Calculated properties

| crystal | symmetry | case | method | remark | result |
|---|---|---|---|---|---|
| diamond cubic Si | Fd-3m | Sn on Si's site next to Te on Si's site, net spin 1 μB at charge +1 and 0 μB at charge 0 | DD-r2SCAN | depends on the cell's size | mass-weighted structural difference ΔQ = (Σ m_i ΔR_i²)^½ between charge states +1 and 0 0.34 amu^½ Å; maximum atomic displacement between charge states +1 and 0 0.03 Å |
| monoclinic HfO2 | P21/c | complex of an oxygen vacancy and nitrogen replacing oxygen (V(O)–N(O)), O sites with 3 Hf ligands, mean bond length 2.08 Å, and 3 Hf ligands, mean bond length 2.08 Å, net spin moment 0 μB when the charge is +3 and 1 μB when it is +2, metastable geometry at charge +2 | DD-r2SCAN | one charge is never the lowest (negative U) | mass-weighted structural difference ΔQ = (Σ m_i ΔR_i²)^½ between charge states +3 and +2 3.63 amu^½ Å; maximum atomic displacement between charge states +3 and +2 0.22 Å |
| alpha-Al2O3 | - | nickel interstitial (Ni(i)), M_tot = 1 μ_B at q = +1, M_tot = 0 μ_B at q = 0 | r²SCAN | - | mass-weighted structural difference ΔQ = (Σ m_i ΔR_i²)^½ between charge states +1 and 0 6.67 amu^½ Å; maximum atomic displacement between charge states +1 and 0 0.79 Å |
| cubic diamond (C) | - | complex of the hydrogen interstitial and the vacancy (H(i)–V(C)), M_tot = 0 μ_B at q = +1, M_tot = 1 μ_B at q = 0 | HSE06 | may be a broken-symmetry spin state | mass-weighted structural difference ΔQ = (Σ m_i ΔR_i²)^½ between charge states +1 and 0 0.36 amu^½ Å; maximum atomic displacement between charge states +1 and 0 0.05 Å |